Formula  Case  Method  Remark  Result
gaseous VOBr  name: bromooxovanadium  ωB97M-V//ωB97X-D3(BJ)  not checked against measurements  IP_vert 9.41 eV; adiabatic ionization potential 8.84 eV; vertical electron affinity 1.59 eV; electron affinity (adiabatic) 1.74 eV; first VDE of the corresponding monoanion 1.87 eV
gaseous CoCl(CO)2  name: dicarbonylchlorocobalt  CCSD(T)//ωB97X-D3(BJ)  not checked against measurements  IP_vert 9.03 eV; vertical electron affinity 1.51 eV; electron affinity (adiabatic) 2.05 eV; first VDE of the corresponding monoanion 2.19 eV